crystal	system	theory	remark	⁷¹Ga quadrupole coupling C_Q (eQV_zz/h) [MHz]
amorphous InGaZnO4 of low density (4.75 g/cm³)	Ga atom (bonded to 4 O; 3.53 Å from the defect) at an O vacancy holding one H (charge +1; as H on metal; the missing O was bonded to 2 In and 1 Ga; nearest metals Ga at 1.8 Å, In at 2.3 Å, In at 2.7 Å, Zn at 3.2 Å and In at 3.5 Å)	HSE06 on r2SCAN geometries	such values missed their lab check; a learned potential made the glass	21.8